Crystal	Symmetry	Theory	Lattice constant a [Å]	Lattice constant c [Å]	Density [g/cm³]	Mean distance to the nearest neighbour [Å]
TaPd	P4/nmm	r2SCAN meta-GGA	3.291	6.073	14.51	2.698